First-principles data

BaScSi in P4/nmm | PBEsol | cell volume per atom 27.9 Å³/atom
BaN6 in P2_1/m, #11, (0 1 0) face, 4.3 Å film | HSE06 | electron affinity 1.69 eV
InMnGaF6 in P312, (11-20) surface, 10.9 Å film | PBEsol | γ_surf 0.34 J/m²
RuNbP in Pnma, #62, (0 1 0) face, 7.4 Å film | HSE06 | WF 4.42 eV
Al2CuPt in Fm-3m, #225, neutral Pt antisite on the Cu site, 32-atom cell | TM | average DOS within approximately ±0.4 eV of the Fermi level 0.228 states/eV per atom
AgNaF6 in R-3, #148 | HSE06 | calculated max. energy gap near EF 3.544 eV | calculated ε(lowest unoccupied) − ε(highest occupied) 3.544 eV
ZrHf2Ba3O9 in P-3m1, #164, Cl-for-O substitution (next to 1 Hf and 1 Zr), 1 in 18 | PBEsol | substitution energy 4.12 eV
elpasolite CuNaRb2F6 | PBEsol | highest spin moment of any atom 1.120 μ_B
VLaO4 in I4_1/a, #88, (0 0 1) face, 8.9 Å film | HISS+SOC | calculated lowest direct band-gap energy E_dir 5.285 eV
Si3C2Ge in P-4m2, neutral C interstitial, 48-atom cell, from the pure elements | HSE06 (remark: doubtful: it includes the strain energy of another functional's geometry) | defect formation enthalpy ΔHf 2.85 eV
Al5AgNi4 in P4/mmm, #123, neutral Ag vacancy, 40-atom cell, from the pure elements | SevenNet-l3i5 (machine-learned potential) | defect formation enthalpy ΔHf 0.44 eV
BaMg2O3 in Immm, (100) surface, 7.1 Å film | HSE06 | VBM depth below vacuum 5.37 eV